DFT results

compound  space group  case  theory  remark  result
MoO₂Cl₂ on 1 ML CH₃-capped Si(111) (one CH₃ atop each top Si)  -  adsorbed without dissociation, 0.87/nm²  r2SCAN+rVV10  the gap nearly closes, so it's sensitive to the cell and method  minimum non-bonding separation of adsorbate Mo from surface C 3.66 Å; largest Δr(Mo–Cl) upon adsorption 0.009 Å; largest Δr(Mo–O) upon adsorption 0.007 Å
amorphous InGaZnO4 of low density (4.75 g/cm³)  -  O atom (bonded to 1 In, 1 Ga and 2 Zn; 2.92 Å from the defect) at an O vacancy (charge +2; the missing O was bonded to 1 In and 2 Zn; nearest metals In at 2.3 Å, Zn at 2.5 Å, Zn at 2.8 Å, Ga at 3.2 Å and Ga at 3.4 Å)  r2SCAN meta-GGA  such values missed their lab check; a learned potential made the glass  C_Q(¹⁷O) 1.14 MHz; electric field gradient asymmetry parameter 0.42
monoclinic HfO₂  P2₁/c  Cr substituting for Hf (Cr_Hf), charge 0, spin 1, about C1 symmetry, nucleus: O with 1 Cr at 2.06 Å and 3 Hf at 2.17 to 2.26 Å, 2.06 Å from the atom with the most spin  PBEsol on HSE06 geometries  -  isotropic ¹⁷O HFCC 0.51 MHz; A_dip(¹⁷O) (A∥ = A_iso + 2A_dip) 1.81 MHz; ¹⁷O NQCC -1.92 MHz; spin density integrated over the atom's Voronoi cell -0.005 electrons
pyrrole adsorbed on α-quartz SiO2(0001) with 9.7 geminal silanols per nm²  -  coverage 0.70 per nm², intact  r2SCAN+rVV10  -  sum of the net atomic Bader charges over the adsorbate 0.05 e; change in vacuum level on adsorption -0.14 eV
pristine Ru(0001)  -  surface Ru atom (bonded to 9 Ru, and to O of the adsorbate; level with the adsorbate-free surface's top heavy atom; one of 2 alike) beside intact adsorbed HCHO, surface coverage 0.99 nm⁻²  r2SCAN on r2SCAN+rVV10 geometries  -  ground-state Bader charge of Ru 0.16 e; Ru Bader charge (core-hole state, incl. hole charge) -0.13 e